Calculated properties

cubic Ag3IrN in Pm-3m was studied in PBE, where its ΔHf equals 1.01 eV/atom. Within PBE, trigonal MoN2Ti in P-3m1 (P-3m1 order with 62% unlike pairs) is found to have a ΔHf of -0.99 eV/atom. tetragonal Ba2HfO6Pb in P4/mmm was studied in SevenNet-l3i5 (machine-learned potential), where its ΔHf equals -2.53 eV/atom. Within PBEsol, monoclinic Al3As2InN2 in C2 is found to have a ΔHf of -0.57 eV/atom. Within PBEsol, Lu2AlAs3 in P-6m2 is found to have a ΔHf of -0.90 eV/atom. Within PBE, rhombohedral CaMg2Ni9 in R-3m is found to have a ΔHf of -0.17 eV/atom. SnZnO2 in P3m1 was studied in MACE-MPA-0 (machine-learned potential) (remark: doubtful: it relaxed to a cell whose proportions differ from the given one's by over 8%), where its ΔHf equals -1.26 eV/atom. SnPtSSe3 in P3m1 was studied in optB88-vdW (remark: doubtful: it includes the strain energy of another functional's geometry), where its ΔHf equals -0.34 eV/atom.